Computed values

Tl2Mg(SO4)2·6H2O in P21/c was studied in r²SCAN, where its H–O nearest-neighbor distance equals 0.98 Å, its S–O nearest-neighbor distance equals 1.48 Å, its Mg–O nearest-neighbor distance equals 2.04 Å and its Tl–O nearest-neighbor distance equals 2.77 Å.
Y4Sn2Sb in I-42d, tetragonal was studied in r²SCAN, where its magnetic moment equals 0.14 Bohr magnetons per atom.
Within r²SCAN, Mg4Ag15Al in P4/mmm, tetragonal is found to have an average Bader charge of Mg of 1.57 e, an average Bader charge of Ag of -0.48 e and an average Bader charge of Al of 0.98 e.
Within r²SCAN, LiMg2AlS4 in Pmn2_1, orthorhombic is found to have a formation energy per atom of -1.56 eV per atom.
Sr2MgS3 in Pnma, orthorhombic was studied in r²SCAN, where its single-crystal elastic constant C44 equals 27.5 GPa, its single-crystal elastic constant C55 equals 27.8 GPa and its single-crystal elastic constant C66 equals 35.7 GPa.
Within r2SCAN+rVV10, Tl3La2PuTe6 in C2/m, monoclinic is found to have an effective electron mass at 2° to the a direction of 28 m_e and an electron effective mass along the b axis of 33 m_e.
Within r²SCAN, Li5SbS4Cl2 in Amm2, orthorhombic is found to have an average volume per atom of 20.0 Å^3/atom.
PdPt2Zn3 in P4/mmm, tetragonal was studied in r²SCAN, where its (ρλ)_max (worst transport axis) equals 13.9 ×10⁻¹⁶ Ω m².
Within r2SCAN shifted to the HSE06 gap, delta′-SrSiO3 in P21/c is found to have a refractive index in the long-wavelength limit of 1.66, a clamped-ion dielectric permittivity ε(∞) of 2.76, a real part of the complex refractive index at 589 nm of 1.67, a Δn(λ → ∞) of 0.003, an optical anisotropy Δn (589 nm) of 0.003 and an Abbe number (νd) of 69. When SrSiO3 (monoclinic) is measured, the refractive index is 1.599 (at 589 nm, smaller of two listed indices).
La4PdSn3 in Pmm2, orthorhombic was studied in r²SCAN, where its average volume per atom equals 30.9 Å^3/atom.
CsCuMnCl5 in C2/c, monoclinic was studied in r2SCAN+U+rVV10, where its abs(CQ) for Cu equals 80.5 MHz, its highest zero-field quadrupole resonance frequency of the Cu nuclei equals 40.2 MHz, its electric field gradient Vzz at Mn equals 4.07 ×10²¹ V/m², its manganese electric field gradient (EFG) asymmetry parameter equals 0.92, its abs(CQ) for Mn equals 32.5 MHz and its highest zero-field quadrupole resonance frequency of the Mn nuclei equals 8.69 MHz.
Hf2S3 in Cc, monoclinic was studied in r²SCAN, where its hafnium 5d occupation number per atom equals 3.0, its sulfur 3p occupation number per atom equals 4.5 and its occupied S 3p band center relative to the Fermi level equals -4.72 eV.